First-principles data

1. ordered Hf0.2Ti0.8Se2 (space group P-3m1, #164), biaxial ε_∥ = -1.2%, (0001) plane: optB88-vdW V/N 22.7 A^3/atom